Q: What does r2SCAN give for NiScO2 [C2/m, No. 12]?
A: The bulk modulus B is 153 GPa.

Q: What does r2SCAN give for Ca8La12Fe8AgC12Sb7 [Fm-3m, No. 225]?
A: The bulk modulus B is 64 GPa.